Simulation summary

zinc-blende CdS, point defect $\mathrm{Co_{Cd}}$ by DD-RSH-CAM -> r$_{min}$(Co–S), charge state q = 0 2.42 Å, cobalt displacement from the lattice site in the 0 charge state 0.02 Å
molybdenite (MoS$_2$) in P6$_3$/mmc, #194, point defect $\mathrm{Co_{Mo}}$ by HSE -> r$_{min}$(Co–S), charge state q = 0 2.40 Å, cobalt displacement from the lattice site in the 0 charge state 0.08 Å, r$_{min}$(Co–S), charge state q = -1 2.40 Å, cobalt displacement from the lattice site in the -1 charge state 0.06 Å, r$_{min}$(Co–S), charge state q = -2 2.39 Å, cobalt displacement from the lattice site in the -2 charge state 0.02 Å